Calculated properties

Ba2Rh [P-3m1], neutral Rh vacancy, 27-atom cell | PBEsol | D(E) averaged from about 0.4 eV below to about 0.4 eV above EF 0.701 states/eV per atom
Ca2Mg5As3N2 [No. 139], C_{i}^× defect, 24 atoms per supercell | SG4 | D(E) averaged from about 0.4 eV below to about 0.4 eV above EF 0.038 states/eV per atom
PtAg3 [No. 221], Fe_{Pt} defect, 1/8 substitution | r²SCAN (remark: doubtful: the run may have ended in a false, metastable or unconverged electronic or spin state) | D(E) averaged from about 0.4 eV below to about 0.4 eV above EF 0.348 states/eV per atom | electron spin polarization in an energy window around EF -28.52 %
Hf4ZrSe6Te4 [P3m1], neutral Se interstitial, 45-atom cell | HSE06+D3(BJ) | D(E) averaged from about 0.4 eV below to about 0.4 eV above EF 0.096 states/eV per atom
Ti3TaIn2C2 [No. 156], Nb_{Ta} defect, 1/4 substitution | r2SCAN+SOC | D(E) averaged from about 0.4 eV below to about 0.4 eV above EF 0.351 states/eV per atom
NbSi4C5 [No. 119], V_{Si}^× defect (site 2 of 2), 50 atoms per supercell | HISS | D(E) averaged from about 0.4 eV below to about 0.4 eV above EF 0.166 states/eV per atom
Y2Sn3Sb [No. 141] | HSE06 | D(E) averaged from about 0.4 eV below to about 0.4 eV above EF 0.307 states/eV per atom
Ag4Zn2Al [No. 65], In_{Al} defect, 1/4 substitution | r2SCAN+SOC (remark: doubtful) | D(E) averaged from about 0.4 eV below to about 0.4 eV above EF 0.261 states/eV per atom